Calculated properties

| formula | symmetry | functional | energy of mixing from Al2PBi and Ga2PBi in the I-42d structure [meV/atom] |
|---|---|---|---|
| Al1 Bi2 Ga3 P2 | C2, no. 5 | HSE06 | 2.198 |